{"compound": "amorphous indium gallium zinc oxide with an atomic ratio of In:Ga:Zn = 2:1:1", "system": "13 O atoms (those within 4 Å of the defect) at an O vacancy (charge 0; the missing O was bonded to 2 In, 1 Ga and 1 Zn; nearest metals Ga at 2.2 Å, Zn at 2.2 Å, In at 2.3 Å, In at 2.6 Å and In at 3.0 Å)", "method": "r2SCAN", "remark": "not checked against measurements; a learned potential made the glass; includes a lasting rearrangement of the glass", "average initial-state O 1s core-level binding energy shift relative to the same atoms in the defect-free structure [eV]": 0.19}